Computed values

| Compound | Case | Functional | Remark | (-1/-3) charge transition level above the VBM of GaAs [eV] |
|---|---|---|---|---|
| vacant Ga site near the interface of Al2O3 on a GaAs(001) substrate with Ga termination | 0.1 Å into the GaAs from interface 1, the upper cation-terminated (001) face of GaAs against Al2O3, at a site bonded to 2 As + 3 O | TASK | one site in one model; includes a wider rearrangement of the stack; not converged with the cell's size; the same calculation in HSE06 missed its lab check | 0.55 |